Q: What does DFT-r2SCAN give for Li2Mn2GaTe5 (C2)?
A: The largest local moment is 4.26 μ_B, the μ_0M_s is 0.34 T, the abs((N_↑ − N_↓)/(N_↑ + N_↓)) at EF is 100 % and the ferromagnetic stabilization energy relative to the lowest competing magnetic order is 29 meV per magnetic atom.

Q: What does DFT-r2SCAN give for Cs2Cu3V2Se8 (C2)?
A: The theoretical energy gap is 0.00 eV.

Task: estimate the DFT-r2SCAN result for ordered CsGe0.5Si0.5 (C2/c).
Answer: net spin moment 0.00 Bohr magnetons per atom

Task: estimate the r²SCAN+rVV10 result for CdSnSeBr2 (Pnma).
Answer: crystallographic density Dx 5.45 g/cm³, decomposition energy ΔEd (compound minus competing phases) 33 meV atom⁻¹ and cohesive energy 2.88 eV per atom

Task: estimate the DFT-HSE06 result for Sm2FeMoO6 (P21/c) (remark: 4f moments left out).
Answer: net spin moment 0.20 Bohr magnetons per atom

Q: What does DFT-PBE give for AlOI (Pca21)?
A: The theoretical direct band gap is 1.69 eV.

Task: estimate the DFT-HSE06 result for Ba3Cu2S2F4 (I4/mmm).
Answer: theoretical direct band gap 2.85 eV

Task: estimate the DFT-r2SCAN result for Bi2O3 (Cmc21).
Answer: theoretical direct band gap 2.21 eV
In the lab, Bi2O3 (β, tetragonal, P-421c) shows a band gap of 2.58 eV.